{"formula": "NbCu₂Au₁₅In₂", "sg": "C2/m", "xc": "HSE06", "largest atomic moment [μB]": 0.24, "magnetisation [T]": 0.01}
{"formula": "PrMg₂Ni₉", "sg": "R-3m", "xc": "r2SCAN", "remark": "4f moments left out", "largest atomic moment [μB]": 0.45, "magnetisation [T]": 0.24, "size of the spin polarisation at Fermi level [%]": 51, "lead of parallel spins over the best other order [meV per magnetic atom]": 13}
{"formula": "LuY₄Co₄Al₃", "sg": "Pmc2₁", "xc": "r2SCAN", "largest atomic moment [μB]": 1.43, "lead of parallel spins over the best other order [meV per magnetic atom]": -57.9}
{"formula": "Ag₁₆FeAl₇B₈O₃₂", "sg": "P1", "xc": "r2SCAN", "remark": "the magnetic order is undecided", "largest atomic moment [μB]": 3.31, "magnetisation [T]": 0.05, "lead of parallel spins over the best other order [meV per magnetic atom]": -3}